First-principles data

| formula | space group | method | result |
|---|---|---|---|
| Cd2HgSeTe2 | Cm, #8 | PET-MAD-S 1.6 (machine-learned potential) | G_Hill 12.67 GPa; Young's modulus (Voigt–Reuss–Hill average) 34.44 GPa; Poisson's ratio from the Hill-averaged bulk and shear moduli 0.359; polycrystalline P-wave velocity 3.016 km/s; isotropic aggregate V_S 1.414 km/s; elastic Debye temperature θ_D 147.5 K |
| Ag2CdSiSe2Te2 | C2 | MACE-MPA-0 (machine-learned potential) | G_Hill 12.45 GPa; Young's modulus (Voigt–Reuss–Hill average) 33.79 GPa; ω_max(Γ) of the simulation cell 340.1 cm^-1; Poisson's ratio from the Hill-averaged bulk and shear moduli 0.358; polycrystalline P-wave velocity 3.221 km/s; isotropic aggregate V_S 1.517 km/s |
| Hf2Ti3Pt | R-3m | PET-OMAD-S (machine-learned potential) | G_Hill 36.28 GPa; Young's modulus (Voigt–Reuss–Hill average) 98.59 GPa; elastic tensor component C11 143.1 GPa; elastic tensor component C12 80.59 GPa; elastic tensor component C13 113.7 GPa; elastic tensor component C33 184.1 GPa |
| In3AlPSb3 | Amm2 | DFT-PBEsol | G_Hill 24.25 GPa; Young's modulus (Voigt–Reuss–Hill average) 62.60 GPa; Poisson's ratio from the Hill-averaged bulk and shear moduli 0.291; theoretical Vickers hardness (H_v, empirical model) 3.661 GPa; polycrystalline P-wave velocity 3.984 km/s; isotropic aggregate V_S 2.164 km/s |
| Ag3Al5 | Cmm2, #35 | PET-MAD-S 1.6 (machine-learned potential) | G_Hill 27.37 GPa; Young's modulus (Voigt–Reuss–Hill average) 74.79 GPa; Poisson's ratio from the Hill-averaged bulk and shear moduli 0.366; polycrystalline P-wave velocity 4.719 km/s; isotropic aggregate V_S 2.167 km/s; elastic Debye temperature θ_D 286.6 K |
| CsZnP | P63/mmc, #194 | PET-OMat-S (machine-learned potential) | G_Hill 21.26 GPa; Young's modulus (Voigt–Reuss–Hill average) 52.13 GPa; elastic tensor component C11 86.88 GPa; elastic tensor component C12 22.62 GPa; elastic tensor component C13 6.91 GPa; elastic tensor component C33 52.41 GPa |
| Cs4RbAgO2Te | P4/mmm, #123 | DFT-PBEsol | G_Hill 7.87 GPa; Young's modulus (Voigt–Reuss–Hill average) 20.85 GPa; elastic tensor component C11 34.67 GPa; elastic tensor component C12 8.74 GPa; elastic tensor component C13 13.06 GPa; elastic tensor component C33 40.41 GPa |
| Hg2Cd4TeSSe4 | Cm, #8 | Stillinger-Weber (force field) | G_Hill 25.38 GPa; Young's modulus (Voigt–Reuss–Hill average) 65.44 GPa; ω_max(Γ) of the simulation cell 352.7 cm^-1; ΔH_mix relative to HgCd2SSe2 (P3m1) and HgCd2TeSe2 (P3m1) 2.111 meV per atom; Poisson's ratio from the Hill-averaged bulk and shear moduli 0.289; polycrystalline P-wave velocity 3.633 km/s |
| In4NP2As | P-4m2, #115 | GFN1-xTB (tight binding) | G_Hill 20.35 GPa; Young's modulus (Voigt–Reuss–Hill average) 55.21 GPa; elastic tensor component C11 99.14 GPa; elastic tensor component C12 41.22 GPa; elastic tensor component C13 51.99 GPa; elastic tensor component C33 88.35 GPa |
| WCuAl | P3112 | SevenNet-l3i5 (machine-learned potential) | G_Hill 32.66 GPa; Young's modulus (Voigt–Reuss–Hill average) 92.72 GPa; elastic tensor component C11 238.1 GPa; elastic tensor component C12 156.0 GPa; elastic tensor component C13 156.3 GPa; elastic tensor component C33 335.7 GPa |
| TaAgInSn | Pmmm, #47 | PET-OMAD-S (machine-learned potential) | G_Hill 31.59 GPa; Young's modulus (Voigt–Reuss–Hill average) 86.71 GPa; Poisson's ratio from the Hill-averaged bulk and shear moduli 0.373; polycrystalline P-wave velocity 3.708 km/s; isotropic aggregate V_S 1.671 km/s; elastic Debye temperature θ_D 209.6 K |
| PtNiCu2 | I4/mmm, #139 | PET-OMat-S (machine-learned potential) | G_Hill 55.70 GPa; Young's modulus (Voigt–Reuss–Hill average) 151.4 GPa; energy per atom referenced to the P4/mmm structure 5.09 meV per atom; Poisson's ratio from the Hill-averaged bulk and shear moduli 0.359; polycrystalline P-wave velocity 4.489 km/s; isotropic aggregate V_S 2.106 km/s |